tetragonal CaIrO6Sr2 (I4/m, No. 87) | DFT (r2SCAN) | mean atoms-in-molecules (AIM) basin volume for Sr 17.0 Å^3 | mean atoms-in-molecules (AIM) basin volume for Ca 10.6 Å^3 | mean atoms-in-molecules (AIM) basin volume for Ir 10.3 Å^3 | mean atoms-in-molecules (AIM) basin volume for O 13.7 Å^3
MgRuSbO6 (P42nm) | DFT (r2SCAN) | mean atoms-in-molecules (AIM) basin volume for Mg 4.5 Å^3 | mean atoms-in-molecules (AIM) basin volume for Ru 9.8 Å^3 | mean atoms-in-molecules (AIM) basin volume for Sb 9.0 Å^3 | mean atoms-in-molecules (AIM) basin volume for O 12.6 Å^3